rev-vdW-DF2 predicts that a neutral zirconium-on-iridium antisite defect (site 1 of 2) in ZrTaIr6 in P4/mmm, No. 123 (32-atom supercell, referenced to the pure elements) (remark: doubtful: it includes the strain energy of another functional's geometry) has an energy of formation of 1.1 eV.